Simulation summary

gas-phase ligand substitution of Si(OCH3)4 with SiH3N(CH3)2, giving Si(N(CH3)2)(OCH3)3 and releasing SiH3OCH3 by PBE0-D3(BJ)//ωB97X-D3(BJ) (remark: not checked against measurements) => 298 K enthalpy of the transition structure for elementary step 1 of 2 on the singlet PES relative to infinitely separated reactants 37.7 kJ mol⁻¹
gas-phase reaction Ru(cyclo[CHCHCHCHN])(EtCp) + SiH(OSiH3)3 → RuH(cyclo[CHCHCHCHN]) + Si(OSiH3)3(cyclo[C(CH2CH3)CHCHCHCH]), second reactant: a molecular model of a hydride; surface modeled: silica by ωB97M-V//ωB97X-D3(BJ) (remark: not checked against measurements) => 298 K enthalpy of the transition structure for elementary step 2 of 2 on the singlet PES relative to infinitely separated reactants 212.5 kJ mol⁻¹